DFT results

- cubic Y2O3 in No. 206, O-site F complexed with O-site F, charge -1, spin 1/2, about C1 symmetry, nucleus: Y with 6 O at 2.24 to 2.37 Å, 3.74 Å from the atom with the most spin: r2SCAN on HSE06 geometries (remark: hardly checked against measurements for such a metal; the orbital term is left out, and may be large; the isotropic part lacks core polarization) ⁸⁹Y isotropic hyperfine coupling constant -14.0 MHz, Y-89 axial HFCC b (A∥ = a_iso + 2b) -2.79 MHz